HgZn4Te5 in R3m, +3% uniaxial strain along [1-100] / DFT (PBEsol) / E_strain 4.636 meV atom⁻¹ / axial stress under uniaxial loading (tensile positive) 1.718 GPa
ω-Nb in P6/mmm, -1.5% uniaxial strain along [1-100] / hybrid DFT (HSE06) (remark: without LO-TO splitting) / highest Γ-point phonon frequency 208 cm-1
Sc3NbN4 in Cmmm, No. 65 / DFT (r2SCAN) / D(E) averaged from about 0.2 eV below to about 0.2 eV above E_F 0.235 states/eV per atom
Ga3Al3TeSe2S3 in P31m, No. 157 / r²SCAN+rVV10 / mean atomic volume 24.3 Å³ per atom
CrNiAuPd in Pmmm, No. 47 / DFT (PBEsol) / magnetic moment per atom 0.79 μ_B/atom
Ga2AlB3N2P4 in Cm, +1.5% biaxial strain in the (001) plane, other dimensions held / DFT (PBEsol) (remark: without LO-TO splitting) / highest Γ-point phonon frequency 895 cm-1
La6Sc2SO in Fm-3m, No. 225 / hybrid DFT (HSE06) (remark: doubtful: the cell and its end members may not have kept one structure) / ΔH_mix relative to La3ScO (Pm-3m) and La3ScS (Pm-3m) -7.748 meV atom⁻¹
SrScZn4 in Pmmm, No. 47 / hybrid DFT (HSE06) / θ_D^el 271.2 K
Ru3Co2Al5 in P4/mmm, No. 123 / DFT (r2SCAN) / mean atomic volume 12.5 Å³ per atom
ZnAlBO4 in I-4, No. 82, at 12 GPa / DFT (PBEsol) / softest optical mode frequency at q = 0 (negative if unstable) 196.8 cm-1 / direction-averaged optical dielectric constant 3.182 / directionally averaged long-wavelength refractive index 1.784 / extraordinary minus ordinary refractive index -0.003
LaSe2 (lanthanum diselenide) in C2/m, No. 12 / hybrid DFT (HSE06) / mean atomic volume 29.6 Å³ per atom
NbPtAl2 in Cmmm, No. 65 / DFT (PBEsol) / calculated electronic band gap 0.00 eV
Hf2PTe2 in R-3m, No. 166, on the lattice of Hf2PSe2 / rVV10 (remark: without LO-TO splitting) / highest Γ-point phonon frequency 363 cm-1
RbLi2TeF in P4/mmm, No. 123 / SevenNet-0 (machine-learned potential) / mean atomic volume 23.8 Å³ per atom
NbAgCo3Ni in R3m, No. 160, +1.5% biaxial strain in the (0001) plane / hybrid DFT (HSE06) (remark: doubtful: the cells may be in different spin or electronic states, so their differences needn't come from the stated change) / magnetic moment per atom 0.83 μ_B/atom
BaCuZnIn in R3m, No. 160, on the lattice of BaPtZnIn / BLYP / D(E) averaged from about 0.2 eV below to about 0.2 eV above E_F 0.734 states/eV per atom / average v_F 4.094 10⁵ m/s
Ag2Zn2TeO6 in C2/m, No. 12, at 8 GPa / hybrid DFT (HSE06) / calculated lowest direct band-gap energy E_dir 2.292 eV
Zr2InN in R-3m, No. 166 / DFT (r2SCAN) (remark: without LO-TO splitting) / highest Γ-point phonon frequency 508 cm-1
Cs2GaCl5 in I4mm, No. 107 / DFT (PBEsol) / static dielectric constant κ 5.7
Sr3N2 (tristrontium dinitride) in C2/m, No. 12 / optB88-vdW (remark: doubtful: it includes the strain energy of another functional's geometry) / formation energy per atom -0.75 eV per atom [experimental value: Sr3N2 (phase not stated): formation enthalpy = -92 kcal/mol (298 K)]
Te5Se3O18 in R3, No. 146 / rVV10 / compression modulus 49 GPa
h-BN-type magnesia, at 2 GPa / DFT (r2SCAN) / dilatation ΔV/V -1.374 %
ordered Cu2Al0.5Ga0.5S3 in Cm, No. 8 / PET-OMAD-S (machine-learned potential) / mean atomic volume 17.7 Å³ per atom
TiNbCr4 in F-43m, No. 216 / TPSS (remark: doubtful: it includes the strain energy of another functional's geometry) / formation energy per atom -0.07 eV per atom